Calculated properties

optB88-vdW//rev-vdW-DF2 predicts that the surface step CH₃OH* + O* → CH₃O* + OH* on the (321) face of molybdenum (remark: not checked against measurements) has an energy of reaction with all species adsorbed separately of -1.00 eV. r2SCAN+rVV10 predicts that the reaction Hf(NMe2)4 → Hf(NMe2)3* + NMe2* (Hf(NMe2)4 = tetrakis(dimethylamido)hafnium) at a full inhibitor layer of acetylacetone (enol) (bound by Hacac → C5H7O2* + ½ H2; 2.5 per nm²) on bare Ru(0001) (1.57 nm² cell) (remark: not checked against measurements; other bonds change too; the inhibitors move aside, over an unknown barrier) has a reaction energy to the adsorbed products, relative to the separated reactants of -1.10 eV.